{"formula": "PbSnAt4", "sg": "P2/m, monoclinic", "xc": "HSE", "computed least direct gap [eV]": 1.77, "computed band gap with spin-orbit coupling [eV]": 0.79, "computed least direct gap with spin-orbit coupling [eV]": 0.79}
{"formula": "C3H10NO5P", "sg": "P21/c, monoclinic", "xc": "HSE", "computed least direct gap [eV]": 6.74, "computed band gap with spin-orbit coupling [eV]": 6.72}
{"formula": "KNdTe2", "sg": "R-3m, rhombohedral", "xc": "HSE", "remark": "4f levels left out", "computed least direct gap [eV]": 2.69, "computed band gap with spin-orbit coupling [eV]": 1.57, "computed least direct gap with spin-orbit coupling [eV]": 2.49}
{"formula": "AuAsOSe", "sg": "P21, monoclinic", "xc": "HSE", "computed least direct gap [eV]": 2.68, "computed band gap with spin-orbit coupling [eV]": 2.45, "computed least direct gap with spin-orbit coupling [eV]": 2.59}
{"formula": "BaNd2CoS5", "sg": "I4/mcm, tetragonal", "xc": "HSE", "remark": "4f levels left out", "computed least direct gap [eV]": 2.26}
{"formula": "Rb2NpO2F4", "sg": "C2/m, monoclinic", "xc": "HSE", "computed least direct gap [eV]": 4.21}
{"formula": "SnSi2O6", "sg": "C2/c, monoclinic", "xc": "HSE", "computed least direct gap [eV]": 5.33, "computed band gap with spin-orbit coupling [eV]": 5.26, "computed least direct gap with spin-orbit coupling [eV]": 5.33}
{"formula": "Ag3FeCl2F6", "sg": "C2/m, monoclinic", "xc": "HSE", "computed least direct gap [eV]": 0.69}